First-principles data

compound & space group & system & functional & result & expt. \\
\hline
NaAlO2 & P21/c & - & GGA-PBEsol & density 2.75 g/cm³; energy above competing phases 20 meV/atom & NaAlO2 (β, Pna21): density = 2.693 g/cm³ \\
V2Cr2C3 & Cmcm & - & r2SCAN meta-GGA & density 6.12 g/cm³; energy above competing phases 94 meV/atom; cohesive energy 5.85 eV/atom; states at Fermi level 0.51 per eV per atom & - \\
LaWB$_{4}$ & Pbam & - & r2SCAN meta-GGA & density 8.73 g/cm³; energy above competing phases 35 meV/atom; cohesive energy 6.60 eV/atom & - \\
Dy4VMn3BeB15 & Pm & - & r2SCAN meta-GGA & density 7.26 g/cm³; energy above competing phases 14 meV/atom; states at Fermi level 0.13 per eV per atom & - \\
MgGa12N2 & R-3m & no spin & r2SCAN meta-GGA & density 5.18 g/cm³; cohesive energy 3.15 eV/atom; states at Fermi level 0.01 per eV per atom & - \\
ZnGa$_{2}$GeN$_{4}$ & Cmc2$_{1}$ & - & r2SCAN meta-GGA & density 6.08 g/cm³; energy above competing phases 16 meV/atom; cohesive energy 4.23 eV/atom & - \\
LiTi$_{6}$C$_{5}$O$_{2}$ & R$\bar{3}$m & - & r2SCAN meta-GGA & density 4.64 g/cm³; energy above competing phases 3 meV/atom; cohesive energy 6.79 eV/atom; states at Fermi level 0.17 per eV per atom & - \\
L12 ZrIr$_{3}$ & Pm$\bar{3}$m & - & r²SCAN+rVV10 & density 18.09 g/cm³; energy above competing phases -131 meV/atom; cohesive energy 7.99 eV/atom; states at Fermi level 0.623 per eV per atom & - \\
Ti$_{2}$NbAg$_{4}$Au$_{2}$In & P4/mmm & - & r2SCAN meta-GGA & density 10.58 g/cm³; cohesive energy 3.80 eV/atom; states at Fermi level 0.608 per eV per atom & - \\
molybdenum monoboride & P2$_{1}$/m & - & r2SCAN meta-GGA & density 8.58 g/cm³; energy above competing phases 31 meV/atom; cohesive energy 6.39 eV/atom; states at Fermi level 0.51 per eV per atom & MoB (α, tetragonal, I41/amd): density = 8.77 g/cm³ (theoretical density) \\
PtTe & R$\bar{3}$m & - & r²SCAN+rVV10 & density 11.66 g/cm³; energy above competing phases -9 meV/atom; cohesive energy 4.64 eV/atom; states at Fermi level 0.44 per eV per atom & - \\
Nb2Er2Sr3BaO12 & Cm & - & r²SCAN+rVV10 & density 6.56 g/cm³; energy above competing phases 13 meV/atom & - \\